With rev-vdW-DF2, we obtain for an ordered monolayer of the amine C18H39N (R-NH2 → RNH2*, R = octadecyl) on clean β-Mo₂N-structure W₂N(001), tetragonal phase (molecules packed at 5.46 per nm², 1 to a cell) (remark: not checked against measurements; the uncoated surface has a lower, rebuilt form) an average reaction energy per adsorbate (uncoated surface and gas as reference, negative = favourable) of -2.66 eV and an area-normalized reaction energy with respect to the uncoated substrate and the vapor (negative values favorable) of -14.5 eV/nm².
With r²SCAN+rVV10 on rev-vdW-DF2 geometries, we obtain for an ordered monolayer of the amine C10H6F17N (R-NH2 → RNH2*, R = 1H,1H,2H,2H-perfluorodecyl) on bare monoclinic ZrO2(001) (1.86 molecules per nm², 1 per cell) (remark: not checked against measurements; the surface may rebuild to a lower form) an average reaction energy per adsorbate (uncoated surface and gas as reference, negative = favourable) of -2.29 eV.